First-principles data

Calculations on Nb1 Pt3 (space group Pm-3m, no. 221) with WC yield a density of states within about 0.2 eV of the Fermi level of 1.366 states/eV per atom and a mean Fermi velocity of 2.517 10⁵ m/s.
With HSE06, we obtain for Ag1 Ni1 P1 (space group P4/nmm, no. 129) a volume of 14 Å³ per atom.
With r²SCAN, we obtain for Mo1 Pt1 (space group Amm2, no. 38) an energy of formation of -0.3 eV per atom.
Calculations on Ti (space group P6/mmm) (+2.4% uniaxial strain along [1-100], other dimensions held) with r²SCAN yield a mean Fermi velocity of 2.047 10⁵ m/s, an energy relative to the unstrained cell of 6.291 meV/atom and a uniaxial stress, positive in tension of 4.889 GPa.